Q: What does ωB97X-D3(BJ) give for the gas-phase abstraction In(CH3)3 + Br → In(CH2)(CH3)2 + HBr?
A: The Hirshfeld charge on the In in the first product is 0.58 e, the Br-H distance (new bond in the second product) is 1.42 Å, the Br-H Mayer bond order (new bond in the second product) is 0.99 and the Hirshfeld charge on the Br in the second product is -0.10 e.